DFT (LDA) run on AlB₂P₃ in Cmc2₁, neutral P on the B site, 72-atom cell, from the pure elements (remark: doubtful: it includes the strain energy of another functional's geometry) finished: defect formation energy = 2.47 eV
PW91 run on (111) Cu surface, 4.2 Å film (remark: doubtful: it includes the strain energy of another functional's geometry) finished: surface energy σ = 1.24 J m⁻² [experimental value: Cu (Fm-3m): mean surface energy = 1.725 J/m²]
SCAN run on BeCd2SSe2 in Imm2, (010) surface, 6.1 Å film finished: electron affinity (EA) = 3.73 eV
r²SCAN+rVV10 run on (100) MoRuAl₄ surface in Cmmm, 4.5 Å film finished: work function Φ = 4.51 eV